DD-r2SCAN run on diamond cubic Si (Fd-3m), interstitial Zn, in its lowest form at each charge finished: diagonal component of the isotropic elastic dipole tensor, P11 = P22 = P33 (charge state +1, EF at VBM, positive for lattice expansion) = 6.3 eV
r2SCAN run on B2 ruthenium aluminide, vacancy on the Al sublattice (remark: not checked against measurements) finished: diagonal component of the isotropic elastic dipole tensor, P11 = P22 = P33 (positive for lattice expansion) = -6.2 eV